Simulation summary

We ran PBEsol on TlHfS2Cl [P21/m] and found that its cell volume per atom is 25 A^3/atom.
We ran r2SCAN on a neutral Fr vacancy in Fr2AgSbCl6 [Fm-3m] (30-atom cell) and found that its average outward breathing displacement of the defect's nearest neighbours is 0.034 angstrom and its maximum atomic displacement in the host lattice is 0.088 angstrom.
When Fe on the Ni site (Fe$_\text{Ni}$) in CaNi$_{4}$Sn$_{2}$ [I4/mcm] (1 of 16 replaced) is calculated with HSE03, the N(E) within ~0.4 eV of E$_{F}$ is 0.431 states/eV per atom, the DOS spin polarization near E$_{F}$ is -4.80 % and the maximum local spin moment is 3.274 Bohr magnetons.
We ran TASK on Ni3Sn-type Ni$_{3}$In and found that its N(E) within ~0.4 eV of E$_{F}$ is 0.837 states/eV per atom, its DOS spin polarization near E$_{F}$ is -53.79 % and its maximum local spin moment is 0.311 Bohr magnetons.
When a (11$\bar{2}$0)-oriented hexagonal delafossite YCuO$_{2}$ surface (7.0 Å thick) is calculated with HSE06, the E$_{surf}$ is 1.0 J/m².
When a (100)-oriented CdHg$_{2}$SeTe$_{2}$ surface [Imm2] (4.5 Å thick) is calculated with HISS+SOC, the calculated minimum direct band gap is 1.991 eV.
When neutral antisite Ni on the Mn sublattice (Ni$_\text{Mn}$) in MnRuNiAl [F$\bar{4}$3m] (32 atoms per supercell) is calculated with r2SCAN, the N(E) within ~0.4 eV of E$_{F}$ is 0.490 states/eV per atom, the DOS spin polarization near E$_{F}$ is 66.09 %, the total spin moment m$_{s}$ of the cell is 31.01 Bohr magnetons and the maximum local spin moment is 3.530 Bohr magnetons.
We ran HSE06 on P on the Sb site (P$_\text{Sb}$) in La$_{2}$AsSb [R$\bar{3}$m] (1 of 7 replaced) (remark: doubtful: it includes the strain energy of another functional's geometry) and found that its substitutional energy is -0.4 eV.
When Ge substituting for B in SrB2PtO6 [R-3] (1 in 8) is calculated with LMBJ, the calculated widest gap in the density of states around E$_{F}$ is 2.156 eV and the calculated HOMO-LUMO energy gap ΔE$_{HL}$ is 0.000 eV.
We ran SevenNet-0 (machine-learned potential) on CrIr$_{3}$ [P6$_{3}$/mmc] and found that its Voigt–Reuss–Hill shear modulus is 76.83 GPa, its polycrystalline Young's modulus (Hill) is 212.6 GPa, its second-order elastic constant C$_{11}$ is 408.3 GPa, its second-order elastic constant C$_{12}$ is 254.0 GPa, its second-order elastic constant C$_{13}$ is 238.4 GPa and its second-order elastic constant C$_{33}$ is 457.6 GPa.
When a (100)-oriented Co$_{2}$Ni$_{8}$Zn surface [C2/m] (12.2 Å thick) is calculated with HSE06 (remark: doubtful), the work function φ is 4.0 eV.
We ran HISS+SOC on the (11-20) surface of SrIn2SnO6 [R-3] (5.5 Å film) and found that its E$_{vac}$ − E$_{VBM}$ is 7.6 eV.
When Zn on the Al site (Zn$_\text{Al}$) (2-fold site) in BaNi$_{2}$Al$_{9}$ [P6/mmm] (1 of 18 replaced) is calculated with r2SCAN, the substitutional energy is 0.0 eV.
When a (010)-oriented La$_{3}$In$_{2}$ surface [Immm] (7.4 Å thick) is calculated with PBEsol, the N(E) within ~0.2 eV of E$_{F}$ is 1.258 states/eV per atom.
When Hf$_{3}$ZrS$_{4}$Se$_{4}$ [P2/m] is calculated with HSE06+D3(BJ), the calculated widest gap in the density of states around E$_{F}$ is 1.159 eV and the calculated HOMO-LUMO energy gap ΔE$_{HL}$ is 1.159 eV.
We ran PBEsol+SOC on Fe$_{2}$Pd$_{3}$Pt$_{3}$ [Fmmm] (remark: not the ground state) and found that its N(E) within ~0.4 eV of E$_{F}$ is 1.078 states/eV per atom, its maximum local spin moment is 3.180 Bohr magnetons and its maximum magnitude of the site-projected orbital moment is 0.077 Bohr magnetons.